Computed values

Crystal; System; Method; Remark; Result
interstitial O₂ in a-InGaZnO₄ (cooling rate 270 K/ps); at a site beside a void where it rests at charge 0 as a triplet O2 molecule, with O bonded to In at 2.60 Å, and O bonded to Zn at 2.37 Å, Fermi level at the conduction band minimum, against O2 gas; DD-PBE0; "a learned potential made the glass; not checked against measurements, and a related check on crystals missed; without dispersion; one site in one model"; "formation energy (charge 0) 1.41 eV; formation energy (charge -1) -0.07 eV; formation energy (charge -2) -1.07 eV"
chain-C6 adsorbed on Al-terminated γ-TiAl(110); chain-C6: a chain of bare carbon atoms; r2SCAN+rVV10//rev-vdW-DF2; "the same calculation in rev-vdW-DF2 missed its lab check; the slab's lower magnetic state isn't used"; formation energy (against CH4(g) and H2(g)) 8.92 eV
amorphous indium zinc oxide (1:5 In:Zn) with one O replaced by F; former O site (originally 3 × Zn at 1.90/1.91/1.92 Å, 1 × In at 2.30 Å), E_F at CB edge, vs. 1/2 F₂ and 1/2 O₂; HSE06; "a learned potential made the glass; not checked against measurements; one site in one model; may include the glass's own relaxation; the ion has left its site, so it's more like an interstitial near a neutral vacancy"; formation energy (charge -1) 0.32 eV
MoF adsorbed on Mo(110) precovered with 8.9 C per nm²; 1.12 nm² cell; rev-vdW-DF2; "this method missed its lab check on clean surfaces; the surface itself rearranges; the layer rearranges into a higher form than its reference, and a lower one may exist; the layer has a lower arrangement that the search missed; may include a further rebuilding of the surface"; "formation energy (against Mo(s), HF(g) and H2(g)) -1.75 eV; change in adsorption energy from the clean surface (positive if weaker) -1.41 eV"
interstitial O in amorphous In-Ga-O with an In/Ga atomic ratio of 1/1; at a site where it rests at charge 0 as a peroxide ion, with O bonded to Ga at 1.92 Å, In at 2.27 Å, and O bonded to Ga at 1.91 Å, Ga at 2.05 Å, Fermi level at the conduction band minimum, against ½O2; DD-PBE0; "a learned potential made the glass; not checked against measurements, and a related check on crystals missed; a single hole may be bound too weakly; one site in one model"; formation energy (charge -1) 0.26 eV
CH₂CCH adsorbate on Ru(0001); -; RPBE//rev-vdW-DF2; the same calculation in rev-vdW-DF2 missed its lab check; formation energy (against CH4(g) and H2(g)) 3.41 eV
SiHN(CH3)2 adsorbed on Si-terminated ZrSi2(021) (axes c < a < b); -; optB88-vdW//rev-vdW-DF2; the same calculation in rev-vdW-DF2 missed its lab check; formation energy (against CH4(g), NH3(g), SiH4(g) and H2(g)) 0.56 eV
CHCHCH adsorbate on Rh(211); -; optB88-vdW//rev-vdW-DF2; the same calculation in rev-vdW-DF2 missed its lab check; formation energy (against CH4(g) and H2(g)) 2.44 eV